First-principles data

With r²SCAN ΔSCF on r²SCAN+rVV10 geometries, we obtain for a surface Hf atom (bonded to 5 O and F, and to N of the adsorbate; 3.3 Å below the adsorbate-free surface's top heavy atom) beside intact adsorbed SiMe3(NMe2) on F/a-HfO<sub>2</sub> at 6.7 F atoms nm⁻² (surface coverage 0.84 nm⁻²) (remark: its lab check passed, but had no case like this; one small patch, and a learned potential made the glass; the surface is metastable, as it has a lower form; less sure for a transition metal in a compound) a Hf 4f7/2 chemical shift referenced to the substrate's own Hf 4f7/2 line of 0.65 eV, an initial-state component of the Hf 4f7/2 binding energy shift with respect to the substrate line of 0.63 eV and a core-hole screening contribution to the Hf 4f7/2 BE shift relative to the substrate signal of 0.02 eV.

With PBEsol ΔSCF on r²SCAN+rVV10 geometries, we obtain for a Hf atom (in Cl3Hf; bonded to 3 Cl, and to 3 N of the surface) of the adsorbed product of the step N-H* + HfCl4 → N-HfCl3* + HCl on α-cristobalite SiO2(101) with 4.9 NH2 per nm² (coverage 0.61 per nm²) (remark: not checked against measurements; one of several forms of this termination; the surface is metastable, as it has a lower form; the product may have lower forms; less sure for a transition metal in a compound) a ΔE<sub>B</sub>(Hf 4f7/2) relative to Hf bound to 4 Cl in HfCl<sub>4</sub>(g) of -3.24 eV.